First-principles data

Q: What does rev-vdW-DF2 give for the CH₂C(O)CHC(O)CHO/Cu(111) adsorption system (remark: some starts fell apart, so it may be short-lived)?
A: The shortest bond from adsorbate C to surface Cu is 2.16 Å, the shortest bond from adsorbate O to surface Cu is 2.00 Å, the longest C-C bond length within the adsorbate is 1.48 Å and the longest C-O bond length within the adsorbate is 1.33 Å.

Task: estimate the r²SCAN result for a Ga atom (bonded to 4 O; 3.47 Å from the defect) at an O vacancy (charge 0; the missing O was bonded to 2 In and 2 Zn; nearest metals Zn at 1.7 Å, In at 1.7 Å, In at 2.3 Å, Zn at 3.0 Å and Ga at 3.5 Å) in amorphous InGaZnO_x (In/Ga/Zn molar ratio 1/1/2) (remark: such values missed their lab check; a learned potential made the glass; the structure isn't a minimum in HSE06).
Answer: quadrupole coupling C_Q of ⁷¹Ga 17.6 MHz and field-gradient asymmetry η 0.58

Task: estimate the RPBE result for S interstitial at the asymmetric Σ75 (3 4̄ 0)/(2 1̄1 10) grain boundary in bcc Mo (52.2°) (site no. 1 of 93 in order of increasing energy from a machine-learning potential, 0.67 solutes per nm²) (remark: not checked against measurements).
Answer: segregation energy from its most stable site in bulk Mo (negative if bound) -2.71 eV

Task: estimate the RPBE//rev-vdW-DF2 result for the reaction Ti(N(CH3)2)2Cl2* → Ti(CH3NCH2)(N(CH3)2)Cl2* + H* on Al-terminated γ-TiAl(110) (remark: this method puts whole depositions too far uphill).
Answer: reaction energy (each species adsorbed separately) 0.30 eV

Task: estimate the optB88-vdW//rev-vdW-DF2 result for the reaction SiI2* → SiI* + I* on Si-terminated tetragonal WSi2(112) (remark: the same calculation in rev-vdW-DF2 missed its lab check; a pose with a barely broken bond is lower; the saddle is mainly another motion than the bond's breaking).
Answer: activation barrier from the adsorbed reactant 0.07 eV

Task: estimate the PBEsol ΔSCF on r²SCAN+rVV10 geometries result for a C atom (bonded to 3 H and Sn) of gaseous tris(dimethylamido)(methyl)tin (SnMe(NMe2)3) (free molecule).
Answer: core-level C 1s binding energy (from the vacuum level, calibrated to one measured line) 289.99 eV and core-level C 1s binding-energy shift (relative to C bonded to 4 H in gaseous CH4) -0.85 eV

Q: What does PBEsol ΔSCF on r²SCAN+rVV10 geometries give for a C atom (bonded to 3 H and C) of intact adsorbed MeCHO on clean (0001) surface of cobalt (surface coverage 1.19 nm⁻²)?
A: The core-level C 1s binding energy (from the Fermi level, calibrated to one measured line) is 284.47 eV.

Q: What does rev-vdW-DF2 give for cyclo[CCCHCHCHCH] adsorbed on Rh(111) (remark: this method missed its lab check)?
A: The formation energy (against CH4(g) and H2(g)) is 6.02 eV.

Q: What does RPBE on r²SCAN+rVV10 geometries give for a short-circuited TiB₂(0001)/Al₀.₇₅Sc₀.₂₅N(0001)/TiB₂(0001) capacitor with a wurtzite film and B-terminated electrodes (abrupt-interface single-domain slab with 8 cation planes, minority cations forming ordered zigzag chains, film lattice imposed in plane on AlB₂-type TiB₂) (remark: not checked against measurements; the electrode is strained by up to 6.8%)?
A: The out-of-plane electric field in the film (negative if it opposes the polarization) is 7.0 MV/cm.

Task: estimate the LDA result for the 8-formula-unit perovskite SrTiO₃ cell containing 1 Sc and 1 Nb in place of Ti atoms (minimum-energy arrangement among those tried, cell and ions relaxed to zero stress, Cm, pseudocubic directions a ≤ b ≤ c, single-domain state, fixed cell, 0 K) (remark: the same calculation in r2SCAN+rVV10 missed its lab check; a very soft mode makes the permittivity uncertain along one axis; functionals disagree over twofold along one direction; functionals give different space groups; the cell is polar, so this may be a frozen ferroelectric's response; omits the quantum motion that keeps real SrTiO3 non-polar).
Answer: lowest principal static permittivity 108, middle principal static permittivity 339 and highest principal static permittivity 2200

Task: estimate the ωB97M-V/SMD//B3LYP-D4 with no outer waters and a literature proton hydration energy result for the loss of one H⁺ and 2 H₂O from [In(C₂HO₄)(H₂O)₆]²⁺ to give [In(C₂O₄)(H₂O)₄]⁺ in aqueous solution (ligand, in any protonation state: oxalate) (remark: this method missed its lab check; the method's mean absolute error on like measurements is 4.1 log units).
Answer: pKa at 25 °C -10.2 and standard Gibbs energy of reaction at 25 °C -58.3 kJ/mol

Q: What does r²SCAN+rVV10 give for the reaction N-H* + Ru(EtCp)(dmpd) → N-Ru(dmpd)* + EtCpH (Ru(EtCp)(dmpd) = (2,4-dimethylpentadienyl)(ethylcyclopentadienyl)ruthenium) at a full inhibitor layer of acetic acid (bound by AcOH + NH2* → C2H3O2* + NH3; 4.3 per nm²) on amorphous Si₃N₄ with 4.3 NH₂ and 4.3 NH per 100 Å² of surface (1.16 nm² supercell) (remark: a spectator ligand has slipped on or left its metal; one patch of a glass that a learned potential made; the slab has a lower form)?
A: The Bader charge of the reacting N atom at the transition state is -2.10 e, the Bader charge of the reacting H atom at the transition state is -0.01 e, the Bader charge of the reacting Ru atom at the transition state is 0.93 e and the Bader charge of the reacting C atom at the transition state is -0.09 e.

Task: estimate the optB88-vdW//rev-vdW-DF2 result for adsorbed cyclo[C(C(C)(CH₂))CHCC(C)CHCH] on the Ru(101̄1) surface (remark: the same calculation in rev-vdW-DF2 missed its lab check).
Answer: formation energy (against CH4(g) and H2(g)) 9.61 eV

Q: What does r²SCAN+rVV10 give for Ge:ZrO₂, monoclinic P21/c, with Ge on 3.12% of cation sites and uncompensated V_O on 3.12% of O sites (unstressed, disorder represented by a single Zr₃₁GeO₆₂ quasirandom cell) (remark: not checked against measurements)?
A: The energy relative to the polar Pca21 phase is -24.8 meV per formula unit.

Task: estimate the r²SCAN result for the (11-24)[1-100] symmetric tilt grain boundary in AlB2-type TiB2 (remark: not checked against measurements; a lower structure may exist; the cut leaves faces that lie above the crystal's plain ones).
Answer: work of separation 4.98 J/m²

Q: What does HSE06 give for the (O_C + Vac_Si) complex in 4H-SiC (hk configuration, C(h) and Si(k) sites, total magnetic moment 2 μ_B for q = 0 and 1 μ_B for q = -1) (remark: such energies were too low in their lab check)?
A: The vertical emission energy if radiative (electron capture at charge 0) is 0.84 eV, the vertical photoionization energy (electron release from charge -1) is 1.50 eV, the vertical emission energy if radiative (hole capture at charge -1) is 1.64 eV and the vertical photoionization energy (hole release from charge 0) is 2.30 eV.

Task: estimate the ωB97M-V//ωB97X-D3(BJ) result for the gas-phase dissociative ionization e⁻ + iPrOH → iPr⁺ + OH + 2 e⁻ (parent molecule: isopropanol).
Answer: thermochemical threshold energy at 0 K 11.24 eV

Task: estimate the ωB97M-V/SMD//B3LYP-D4 result for the second transition state in the aqueous cleavage of the Ge-Ge bond of Ge(GeH3)2F-GeH3 (a cluster model of germanium) by F⁻ (3 further explicit waters, etchant at 1 mol/L, associative path; at this point: Ge-O forms and Ge-Ge breaks) (remark: the vibrations don't confirm a saddle).
Answer: Ge-Ge Wiberg bond order (bond to the leaving group) 0.15, intrinsic atomic orbital charge on the central Ge 0.93 e, intrinsic atomic orbital charge on the leaving Ge -0.37 e and Ge-O Wiberg bond order (forming bond) 0.09

Q: What does r²SCAN-D4//ωB97X-D3(BJ) give for the electron-induced dipolar dissociation of gaseous AlH₃(AsH₃) into H⁻ and AlH₂(AsH₃)⁺ (remark: not checked against measurements)?
A: The thermochemical threshold energy at 0 K is 8.85 eV.

Q: What does r²SCAN give for P42/nmc Hf₀.₅Zr₀.₅O₂ containing 6.25 cation% Gd, 3.12 cation% Ce and compensating vacancies on 1.56% of O sites (unstressed, disorder represented by a single Zr₁₅Hf₁₄Gd₂CeO₆₃ quasirandom cell) (remark: not checked against measurements)?
A: The shortest edge of the pseudocubic cell is 5.114 Å, the middle edge of the pseudocubic cell is 5.132 Å and the longest edge of the pseudocubic cell is 5.203 Å.

Task: estimate the rev-vdW-DF2 result for the reaction PO* → O* + P* on Si-terminated PtSi(011) (axes b < a < c) (remark: not checked against measurements; the surface itself rearranges).
Answer: reaction energy (each species adsorbed separately) 0.62 eV

Q: What does r²SCAN+rVV10 give for a free-standing (100) film of 8 cation layers cut from tetragonal (P42/nmc) HfO2 (indexed on a 3.6 × 3.6 × 5.2 Å cell, with 3 × (O replaced by NH) on each face per 37 Å² cell) (remark: not checked against measurements; it may have no barrier to the lower form; only metastable)?
A: The spacing between cation layers 1 and 2 (counted from the surface, mean of both faces) is 1.518 Å, the spacing between cation layers 2 and 3 (counted from the surface, mean of both faces) is 1.874 Å, the spacing between cation layers 3 and 4 (counted from the surface, mean of both faces) is 1.811 Å and the spacing between cation layers 4 and 5 (counted from the surface, mean of both faces) is 1.748 Å.

Task: estimate the PBEsol ΔSCF on r²SCAN+rVV10 geometries result for a C atom (bonded to O and Co, and to Ti of the surface) of intact adsorbed CoCp(CO)2 on bare, unpassivated (100) TiN (surface coverage 0.86 nm⁻²) (remark: not checked against measurements; partly dissociated, with a bond stretched by over 18%).
Answer: core-level C 1s binding-energy shift (relative to C bonded to O and Co in gaseous CoCp(CO)2, after adding the adsorbate-free surface's work function) -3.95 eV

Task: estimate the CCSD(T)//ωB97X-D3(BJ) result for the gas-phase ion-pair formation e⁻ + InCpMe → InCp⁺ + CH3⁻ + e⁻ (remark: not checked against measurements).
Answer: thermochemical threshold energy at 0 K 7.97 eV